DFT results

cubic In3GaSb4 (space group P-43m) by DFT (LDA) (remark: doubtful) => G_H 15.77 GPa, modulus of elasticity (Hill average) 42.76 GPa, elastic modulus C11 67.25 GPa, elastic modulus C12 40.70 GPa, elastic modulus C44 17.69 GPa, ν (Hill average) 0.356
monoclinic Pt3NiGeSi3 (space group Pm) by PET-OMat-S (machine-learned potential) => G_H 58.79 GPa, modulus of elasticity (Hill average) 157.0 GPa, ν (Hill average) 0.335, aggregate compressional wave velocity V_P 4.617 km/s, transverse acoustic velocity v_T in polycrystalline form 2.298 km/s, θ_D from the mean sound velocity 311.8 K